Computed values

At the DFT (r2SCAN) level, O at the Σ3 (111)[1-10] symmetric tilt grain boundary in bcc W (most stable interstitial site, one solute atom per 0.70 nm²) (remark: this method missed its lab check) shows an E$_{seg}$ vs. interstitial solute in bulk W (E$_{seg}$ < 0: segregation favored) of -3.36 eV.